When Sr2YMn2GaO7 in Ima2 is calculated with r2SCAN+U, the hole mass (along b) is 2.5 m_e and the hole mass (along c) is 2.8 m_e. When Fr₂LiCmI₆ in Fm3̄m, cubic is calculated with r2SCAN+rVV10, the formation energy is -1.62 eV/atom. When RbPu₂Cl₇ in Cmmm, orthorhombic is calculated with r2SCAN+U, the energy above hull is 36 meV/atom and the density is 4.12 g/cm³. When Rb2Li2TiS4 in P42/mcm is calculated with HSE06, the calculated band gap is 3.32 eV. When YSc₂Cu₂ in Cmcm, orthorhombic is calculated with r2SCAN, the width of hyperbolic range is 0.00 eV and the mean interband ε2 from 800 to 2500 nm is 34. We ran r2SCAN on DyCo₂Si₂ in I4/mmm, tetragonal and found that its electrons per atom (filled shells, Dy 5d) is 2.3, its band centre from the Fermi level (filled shells, Dy 5d) is -3.15 eV, its electrons per atom (filled shells, Co 3d) is 8.0, its band centre from the Fermi level (filled shells, Co 3d) is -2.18 eV, its electrons per atom (filled shells, Si 3p) is 3.0 and its band centre from the Fermi level (filled shells, Si 3p) is -3.79 eV. When KTaSi₃O₉ in P6̄c2, hexagonal is calculated with r2SCAN, the energy above hull is 0.0 meV/atom, the cohesive energy is 6.47 eV/atom, the density is 3.80 g/cm³ and the formation energy with spin-orbit coupling is -3.014 eV/atom. We ran r2SCAN+rVV10 on RbCaBr₂F in P4/mmm, tetragonal and found that its electron effective mass is 0.38 m_e. We ran r2SCAN on ZrNi₄Si₂ in P4₂/mnm, tetragonal and found that its states at the Fermi level is 0.70 per eV per atom. We ran r2SCAN shifted to the HSE06 gap+SOC on FrKI2 in R-3m and found that its refractive index at long wavelengths is 1.74, its electronic permittivity is 3.01, its refractive index at 589 nm is 1.78, its birefringence at long wavelengths is 0.011, its birefringence at 589 nm is 0.013 and its Abbe number is 25. We ran r2SCAN on Ba₂LaF₇ in Cm, monoclinic and found that its field gradient Vzz (La) is 4.49 ×10²¹ V/m², its field gradient's asymmetry (La) is 0.43, its quadrupole coupling size (La) is 22.4 MHz and its highest NQR line (La) is 4.71 MHz. We ran r2SCAN+rVV10 on TlCu2BrCl2 in P21/m and found that its electron density of states mass is 0.61 m_e, its effective density of conduction states at 300 K is 1.2e+19 per cm³, its distance to the next conduction band is 1.20 eV, its hole mass is 6.1 m_e, its hole density of states mass is 7.5 m_e and its effective density of valence states at 300 K is 5.2e+20 per cm³.